HSE run on Mg₂Zn₆S₂Te₅I in Cm, no. 8, middle dopant–dopant configuration finished: calculated ε(lowest unoccupied) − ε(highest occupied) = 1.778 eV